Calculated properties

Ca2Ta2O7 (space group C2/m), (021) surface, ending in O over O; r2SCAN; perpendicular relaxation of the outermost oxygen atoms away from the slab's central plane: -0.22 Å
Cs2AgBiBr6 (space group Fm-3m), (100) surface, ending in half a plane of Cs2Br2 over AgBiBr4; r²SCAN+rVV10; perpendicular relaxation of the outermost cesium atoms away from the slab's central plane: -0.46 Å; perpendicular relaxation of the outermost bromine atoms away from the slab's central plane: 0.10 Å
LiTbO2 (space group Pnma), (011) surface, ending in O over Li; r2SCAN; perpendicular relaxation of the outermost oxygen atoms away from the slab's central plane: -0.16 Å
Sc$_{2}$InSe$_{4}$(023) slab (space group Cmcm, orthorhombic), outermost layer a half-occupied layer of Se, subsurface Se and Se; r2SCAN; perpendicular relaxation of the outermost selenium atoms away from the slab's central plane: -0.25 Å
C18H6Ca3O12 (space group R-3), (01-15) surface, ending in O (out of CO3) over CO2 (out of CO3), H and HC3O; r²SCAN+rVV10; perpendicular relaxation of the outermost oxygen atoms away from the slab's central plane: -0.43 Å
CuWO$_{4}$(221) slab (space group P$\bar{1}$, triclinic), outermost layer a half-occupied layer of O, subsurface a half-occupied layer of O and CuO; r2SCAN; perpendicular relaxation of the outermost oxygen atoms away from the slab's central plane: -0.63 Å
AgInSe$_{2}$(10$\bar{1}$1) slab (space group R$\bar{3}$m, rhombohedral), outermost layer a half-occupied layer of Ag, subsurface Se; r2SCAN; perpendicular relaxation of the outermost silver atoms away from the slab's central plane: -1.02 Å
Ca$_{2}$Ge$_{7}$O$_{16}$(100) slab (space group P$\bar{4}$b2, tetragonal), outermost layer O, subsurface O and Ge; r2SCAN; perpendicular relaxation of the outermost oxygen atoms away from the slab's central plane: 0.07 Å
NiNb$_{2}$O$_{6}$(001) slab (space group P4$_{2}$/mnm, tetragonal), outermost layer a half-occupied layer of NiO$_{2}$, subsurface NbO$_{2}$; r²SCAN+U; perpendicular relaxation of the outermost nickel atoms away from the slab's central plane: -0.22 Å; perpendicular relaxation of the outermost oxygen atoms away from the slab's central plane: -0.13 Å
Y$_{3}$GaO(130) slab (space group Cmcm, orthorhombic), outermost layer Ga, subsurface Y; r2SCAN; perpendicular relaxation of the outermost gallium atoms away from the slab's central plane: -0.14 Å
Ru$_{5}$Si$_{3}$(041) slab (space group Pbam, orthorhombic), outermost layer Ru$_{2}$Si, subsurface RuSi; r2SCAN; perpendicular relaxation of the outermost silicon atoms away from the slab's central plane: -0.07 Å
BaLa$_{2}$MnS$_{5}$(112) slab (space group I4/mcm, tetragonal), outermost layer a half-occupied layer of Mn$_{2}$S$_{2}$, subsurface S; r2SCAN; perpendicular relaxation of the outermost sulfur atoms away from the slab's central plane: -0.28 Å; perpendicular relaxation of the outermost manganese atoms away from the slab's central plane: -0.32 Å
Mg3V2O8 (space group Cmce), (010) surface, ending in half a plane of MgO2 over VO2; r2SCAN; perpendicular relaxation of the outermost magnesium atoms away from the slab's central plane: -0.94 Å
CdGeN$_{2}$(110) slab (space group I$\bar{4}$2d, tetragonal), outermost layer N, subsurface CdGe; r2SCAN; perpendicular relaxation of the outermost nitrogen atoms away from the slab's central plane: 0.09 Å
baryte (BaSO$_{4}$), (100) surface, outermost layer BaO, subsurface 3 O; r2SCAN; perpendicular relaxation of the outermost oxygen atoms away from the slab's central plane: -0.24 Å; perpendicular relaxation of the outermost barium atoms away from the slab's central plane: -0.29 Å
ZnS2 (space group Pa-3), (110) surface, ending in S over Zn2S2; r2SCAN; perpendicular relaxation of the outermost sulfur atoms away from the slab's central plane: 0.11 Å
RbTmS$_{2}$(0001) slab (space group R$\bar{3}$m, rhombohedral), outermost layer a half-occupied layer of Rb, subsurface S; r²SCAN+rVV10 (remark: The ionisation energy lies outside the usual range, so it may be wrong); perpendicular relaxation of the outermost rubidium atoms away from the slab's central plane: -0.32 Å
Zr6CuO (space group P-1), (010) surface, ending in half a plane of O over Zr; r2SCAN; perpendicular relaxation of the outermost oxygen atoms away from the slab's central plane: -0.28 Å
LiInP$_{2}$O$_{7}$(001) slab (space group P2$_{1}$, monoclinic), outermost layer a half-occupied layer of O, subsurface PO, a half-occupied layer of O and O; r2SCAN; perpendicular relaxation of the outermost oxygen atoms away from the slab's central plane: -0.04 Å
AsO$_{2}$(001) slab (space group Pnma, orthorhombic), outermost layer 2 O (out of AsO$_{2}$), subsurface As, As (out of AsO$_{2}$), 2 O, 2 O, AsO$_{2}$, As, As and AsO$_{2}$; r²SCAN+rVV10; perpendicular relaxation of the outermost oxygen atoms away from the slab's central plane: -0.26 Å
Ca3N2 (space group R-3c), (0001) surface, ending in N over 3 Ca; r2SCAN; perpendicular relaxation of the outermost nitrogen atoms away from the slab's central plane: -1.89 Å
La5Ru2 (space group C2/c), (001) surface, ending in half a plane of La over La and La; r2SCAN; perpendicular relaxation of the outermost lanthanum atoms away from the slab's central plane: -0.07 Å
Sr3Lu2O6 (space group I4/mmm), (103) surface, ending in Sr over 2 O; r2SCAN; perpendicular relaxation of the outermost strontium atoms away from the slab's central plane: -0.29 Å
CuS$_{2}$(110) slab (space group Pa$\bar{3}$, cubic), outermost layer S, subsurface Cu$_{2}$S$_{2}$; r2SCAN; perpendicular relaxation of the outermost sulfur atoms away from the slab's central plane: 0.06 Å
SrCaYRuO6 (space group Pc), (010) surface, ending in O over O and Sr; r2SCAN; perpendicular relaxation of the outermost oxygen atoms away from the slab's central plane: -0.34 Å
MgSc$_{2}$O$_{4}$(110) slab (space group Fd$\bar{3}$m, cubic), outermost layer a half-occupied layer of O, subsurface a half-occupied layer of Sc, a half-occupied layer of O and MgScO$_{2}$; r2SCAN; perpendicular relaxation of the outermost oxygen atoms away from the slab's central plane: -0.12 Å
Na$_{2}$Cu$_{5}$Si$_{4}$O$_{14}$(122) slab (space group P$\bar{1}$, triclinic), outermost layer O (out of SiO), subsurface O, Si, Si (out of SiO) and O; r2SCAN; perpendicular relaxation of the outermost oxygen atoms away from the slab's central plane: -1.56 Å
BeTe (space group F-43m), (100) surface, ending in half a plane of Be over Te; r2SCAN; perpendicular relaxation of the outermost beryllium atoms away from the slab's central plane: -1.27 Å
K2PO3F (space group Pnma), (101) surface, ending in 2 O over K; r2SCAN; perpendicular relaxation of the outermost oxygen atoms away from the slab's central plane: -0.09 Å
Ag$_{5}$Hg$_{4}$P$_{8}$Cl$_{5}$(001) slab (space group C2/m, monoclinic), outermost layer a half-occupied layer of Ag, subsurface 2 Cl; r2SCAN; perpendicular relaxation of the outermost silver atoms away from the slab's central plane: -0.42 Å
CaPtSi(100) slab (space group Pnma, orthorhombic), outermost layer Ca, subsurface Si; r2SCAN; perpendicular relaxation of the outermost calcium atoms away from the slab's central plane: -0.16 Å
3C-Ag(110) slab, outermost layer Ag, subsurface Ag; r2SCAN; perpendicular relaxation of the outermost silver atoms away from the slab's central plane: -0.10 Å